calcium polonide (CaPo) [P6$_3$/mmc], (10$\bar{1}$1) surface plane; r2SCAN+rVV10; surface energy 0.7 J/m²
Cr$_2$AlSi$_3$ (chromium aluminum silicide) [P4mm], (001) surface plane; r²SCAN; surface energy 1.9 J/m²
Ta-Ir-Al compound TaIrAl [Cmcm], (130) surface plane; r²SCAN; surface energy 2.2 J/m²
ZnGa$_2$SnP$_4$ (zinc gallium tin phosphide) [I$\bar{4}$], (102) surface plane; r²SCAN; surface energy 0.9 J/m²